a Si dangling bond bonded to two O atoms and one Si atom near the interface between SiO2 and Si(001) in model 2 (0.9 Å into the amorphous SiO2 from interface 1, total charge 0, reaction: Si• + HF → Si-F + H) was studied in LC-ωPBE (remark: one path at one site in one model; a route with other bond changes is lower; the released atom ends up bonded, not free; an end point may not be fully relaxed; more than one step, with one saddle converged; the path dips below its start; not checked against measurements), where its E_a (forward) equals 1.00 eV.
Within DFT (r2SCAN), an ordinary C–C bond in the vicinity of the interface of SiO2 with the polar surfaces of 4H-SiC (model 4) (1.1 Å into the 4H-SiC from interface 1, the Si face, (0001), of 4H-SiC against SiO2, total charge 0, reaction: C-C + H2 → C-H + H-C) (remark: one path at one site in one model; not checked against measurements) is found to have an E_a (forward) of 3.54 eV, an activation energy of the reverse reaction of 3.37 eV and a reaction energy, ΔE of 0.17 eV.
Within HISS, a regular O atom near the interface of HfO2/SiO2 on Si(001) (1.0 Å into the amorphous SiO2 from interface 1, the upper (001) face of Si against SiO2, total charge +1, reaction: H in a bond of the channel → H on the interface's O) (remark: one path at one site in one model; the reactants have a lower arrangement; not checked against measurements) is found to have an E_a (forward) of 1.49 eV and a reaction energy, ΔE of 0.11 eV.
a Si dangling bond (backed by two O and one Si) near the interface of SiO2 on Si0.75Ge0.25(110) strained to Si (1.4 Å into the amorphous SiO2 from interface 1, total charge 0, reaction: Si• + HF → Si-F + H) was studied in DFT (r2SCAN) (remark: one path at one site in one model; not checked against measurements), where its E_a (forward) equals 0.78 eV, its activation energy of the reverse reaction equals 1.73 eV and its reaction energy, ΔE equals -0.95 eV.